DFT results

r²SCAN+rVV10 predicts that Ce impurity replacing Hf at the 180° DW on (100) in the polar o-phase (Pca2_1) of HfO2 (tetragonal order parameter of equal sign on both sides, polar layers in registry, charge q = 0, defect at (0, 0, 0) referred to the nonpolar parent cell, 51 Å² of wall per defect) has a shortest bond of Ce (at its best place at the wall) of 2.13 Å, a Bader charge of Ce (at its best place at the wall) of 2.41 e, a shortest bond of Ce (in its preferred domain) of 2.11 Å and a Bader charge of Ce (in its preferred domain) of 2.41 e.